bare Ru(0001) against SiOCH (modelled by methylated amorphous SiO2 with 2.8 Si-CH3 and 1.4 OH per nm²), initial uptake of tricarbonyl(trimethylenemethane)ruthenium after the inhibitor 1,3-dimethylimidazol-2-ylidene (100 Pa; a full layer wherever it stays), precursor pressure at the surface 10 Pa / transition-state theory on optB88-vdW//r2SCAN+rVV10 (no better than guessing on published processes) (remark: r2SCAN+rVV10 missed its lab check on sticking probabilities; first steps on ideal surfaces, not a film's selectivity; one patch of a glass that a learned potential made; the limits are for a further step that takes 1 s or no time; the slab may have a lower form; this approach missed its lab check on selectivity; uptake on Ru(0001) may be too low; uptake on SiOCH may be too low) / lower limit of log10 of the uptake-rate ratio Ru(0001)/SiOCH at 150 °C: -41.1 / lower limit of log10 of the uptake-rate ratio Ru(0001)/SiOCH at 250 °C: -33.5 / lower limit of log10 of the uptake-rate ratio Ru(0001)/SiOCH at 350 °C: -28.2 / upper limit of the common logarithm of the uptake rate on Ru(0001) divided by that on SiOCH, 150 °C: -37.9 / upper limit of the common logarithm of the uptake rate on Ru(0001) divided by that on SiOCH, 250 °C: -31.9 / upper limit of the common logarithm of the uptake rate on Ru(0001) divided by that on SiOCH, 350 °C: -24.7